Simulation summary

| Formula | System | Method | XPS chemical shift of Al 2p3/2 from the substrate component [eV] |
|---|---|---|---|
| bare α-Al2O3(0001) | surface Al atom (bonded to 3 O, and to C of the adsorbate; 0.2 Å above the adsorbate-free surface's top heavy atom) beside intact adsorbed CO, coverage 0.73 per nm² | HSE06 ΔSCF on r²SCAN+rVV10 geometries | 0.18 |